First-principles data

## monoclinic Au6 Sc1 Zr2 (space group C2/m)
r2SCAN results
⟨ε_2^inter⟩ (800–2500 nm): 27

## Ag2HgGeTeSe3 (space group Cm)
r²SCAN+rVV10 results
mean Bader effective charge Q_B of Ag: 0.28 e
mean Bader effective charge Q_B of Hg: 0.36 e
mean Bader effective charge Q_B of Ge: 0.88 e
mean Bader effective charge Q_B of Te: -0.18 e
mean Bader effective charge Q_B of Se: -0.54 e

## tetragonal F3 O1 V1 (space group P41)
HSE06 results
theoretical lowest direct bandgap: 5.14 eV
theoretical band gap including spin-orbit coupling: 5.14 eV

## KLiCuBr3 (space group C2/m)
r²SCAN+rVV10 results
conduction-band density-of-states effective mass: 0.38 m0
conduction band effective density of states N_c at 300 K: 5.9e+18 cm⁻³
energy difference between the first and second conduction bands: 1.62 eV
valence-band hole effective mass: 13 m0
DOS effective mass m*_DOS (holes): 11 m0
valence-band effective DOS at 300 K: 9.6e+20 cm⁻³

## Rb2ZnSn (space group Cmcm)
r2SCAN results
5p orbital population per Sn atom (occupied states): 4.0
barycentre of the filled part of the Sn 5p band referenced to the valence band edge E_v: -1.14 eV

## Ti2VSbN (space group Cmcm)
r2SCAN results
net magnetic moment μ: 0.00 μB per atom

## FeCr(PO4)2 (space group R3)
r²SCAN+U results
volume: 11.7 Å³ per atom

## Mg4Rh2PdAu (space group R-3m)
r2SCAN results
remark: metallic, and in good metals electrons carry most of the heat
ratio of bulk to shear moduli (K/G): 1.92
longitudinal speed of sound: 4.91 km/s
transverse sound velocity: 2.72 km/s
mean sound velocity v_m: 3.03 km/s
T_Debye: 363 K
minimum lattice thermal conductivity: 0.93 W/m-K

## hexagonal Dy5 P12 Ru19 (space group P-62m)
r2SCAN results
intraband plasma frequency: 2.04 eV
v_F,rms: 2.40 ×10⁵ m/s
electrical resistivity times electron MFP: 30.2 ×10⁻¹⁶ Ω m²
smallest principal plasma frequency: 1.29 eV
largest intraband plasma frequency: 3.02 eV
best-axis ρλ: 14.0 ×10⁻¹⁶ Ω m²

## AgBiCr4O14 (space group I4)
GW (G₀W₀@r²SCAN) results
theoretical lowest direct bandgap: 3.38 eV
quasi-particle pole strength at the valence band top: 0.68
spectral weight of the quasiparticle peak at the CBM: 0.71
theoretical band gap including spin-orbit coupling: 3.21 eV
theoretical smallest direct gap including spin–orbit coupling (SOC): 3.21 eV

## tetragonal Cd1 Na2 O4 Si1 (space group I-4)
r2SCAN results
magnitude of C_Q(O): 3.36 MHz
position of the highest-frequency peak in the oxygen NQR spectrum: 0.941 MHz

## tetragonal Cu1 Ti1 V1 (space group P4/nmm)
r2SCAN results
reflectivity (450 nm): 54 %
reflectivity (550 nm): 57 %
reflectivity (633 nm): 56 %
reflectivity (650 nm): 55 %

## orthorhombic C2H4N3O4PZn (space group Pca21)
r²SCAN+rVV10 results
minimum O–H interatomic distance: 1.01 Å
minimum N–H interatomic distance: 1.03 Å
minimum C–H interatomic distance: 1.08 Å
minimum C–N interatomic distance: 1.31 Å
minimum P–O interatomic distance: 1.51 Å
minimum Zn–O interatomic distance: 1.92 Å

## C7H19IN2 (space group P21)
r²SCAN with spin–orbit coupling results
energy separation of the spin-split valence bands: 32 meV
spin-splitting parameter α of the valence band: 0.19 eV Å
conduction-band spin splitting: 0.00 meV

## Hf2ZrPt (space group P4/mmm)
r2SCAN results
11 component of the elastic stiffness tensor in Voigt notation: 226 GPa
12 component of the elastic stiffness tensor in Voigt notation: 97.2 GPa
13 component of the elastic stiffness tensor in Voigt notation: 103 GPa
33 component of the elastic stiffness tensor in Voigt notation: 152 GPa
44 component of the elastic stiffness tensor in Voigt notation: 77.4 GPa
66 component of the elastic stiffness tensor in Voigt notation: 55.1 GPa

## Ca5Sn3 (space group I4/mcm)
r2SCAN results
modulus of elasticity in shear: 25.2 GPa
Young's modulus: 60.8 GPa
Poisson ratio: 0.21
calculated density: 3.61 g/cm^3
bulk modulus: 33.9 GPa
universal elastic anisotropy (A_U): 0.46

## LiGaSnSe4 (space group I-4)
r²SCAN+rVV10 shifted to the HSE06 gap results
theoretical excess of the optical onset over the energy gap: 0.02 eV
direct absorption onset at α = 10 μm⁻¹: 3.06 eV
coefficient of direct absorption for 589 nm light: 0.00 per μm
ideal solar cell efficiency for a 0.5 μm thick absorber with direct absorption only: 9.6 %

## Cs2Cu2MgBr6 (space group C2/m)
r²SCAN+rVV10 shifted to the HSE06 gap results
refractive index along c* at a wavelength of 589 nm: 1.88
n (E ∥ b, λ = 589 nm): 1.94
n_a(589 nm): 1.95

## Ba2AuPaTe5 (space group Cmc21)
r²SCAN+rVV10 results
minimum Au–Te interatomic distance: 2.75 Å
minimum Pa–Te interatomic distance: 2.93 Å
minimum Ba–Te interatomic distance: 3.35 Å

## trigonal Au1 C1 N1 Ti3 (space group P-3m1)
r2SCAN results
remark: metallic, and in good metals electrons carry most of the heat
ratio of bulk to shear moduli (K/G): 1.99
longitudinal speed of sound: 6.40 km/s
transverse sound velocity: 3.51 km/s
mean sound velocity v_m: 3.92 km/s
T_Debye: 504 K
minimum lattice thermal conductivity: 1.4 W/m-K

## Ba2AgAu2 (space group C2/m)
r2SCAN results
electronic density of states at the Fermi level N(E_F): 0.50 per eV per atom

## LiCu3TiS4 (space group P-43m)
r2SCAN results
volume: 18.2 Å³ per atom

## Ca3Ti2O7 (space group Cmc21)
r2SCAN results
bulk modulus K: 156 GPa

## monoclinic In1 P2 Rb1 S7 (space group C2)
r²SCAN+rVV10 results
effective mass of electrons: 1.90 m0

## BaPt2Sb2 (space group C2/m)
r2SCAN results
volume: 24.4 Å³ per atom

## CoNi3 (space group P4/nmm)
r2SCAN results
remark: metallic, and in good metals electrons carry most of the heat
ratio of bulk to shear moduli (K/G): 2.00
longitudinal speed of sound: 6.29 km/s
transverse sound velocity: 3.44 km/s
mean sound velocity v_m: 3.84 km/s
T_Debye: 521 K
minimum lattice thermal conductivity: 1.5 W/m-K

## orthorhombic Cu1 H4 Li1 Rb2 (space group Fddd)
r2SCAN results
4p orbital population per Rb atom (occupied states): 6.0
barycentre of the filled part of the Rb 4p band referenced to the valence band edge E_v: -11.62 eV
3d orbital population per Cu atom (occupied states): 9.8
barycentre of the filled part of the Cu 3d band referenced to the valence band edge E_v: -1.45 eV
1s orbital population per H atom (occupied states): 1.5
barycentre of the filled part of the H 1s band referenced to the valence band edge E_v: -2.72 eV

## ErCoGa (space group Pnma)
r2SCAN results
non-4f contribution to the total magnetic moment: 0.00 μB per formula unit

## NiAuSn (space group Pnma)
r2SCAN results
minimum Ni–Sn interatomic distance: 2.59 Å
minimum Ni–Au interatomic distance: 2.62 Å

## orthorhombic H5 Li1 Mg1 Na2 (space group Cmc21)
r²SCAN shifted to the HSE06 gap results
direct absorption onset at α = 1 μm⁻¹: 3.83 eV
theoretical excess of the optical onset over the energy gap: 0.08 eV
direct absorption onset at α = 10 μm⁻¹: 5.13 eV
coefficient of direct absorption for 589 nm light: 0.00 per μm
ideal solar cell efficiency for a 0.5 μm thick absorber with direct absorption only: 0.2 %

## monoclinic Fe1 Mo2 W8 (space group C2/m)
r2SCAN results
5d orbital population per W atom (occupied states): 4.9
occupied W 5d band center relative to the Fermi level: -3.08 eV
4d orbital population per Mo atom (occupied states): 5.2
occupied Mo 4d band center relative to the Fermi level: -3.04 eV
3d orbital population per Fe atom (occupied states): 6.6
occupied Fe 3d band center relative to the Fermi level: -2.93 eV

## half-Heusler ScNiBi (space group F-43m)
r2SCAN results
theoretical VBM–CBM gap: 0.26 eV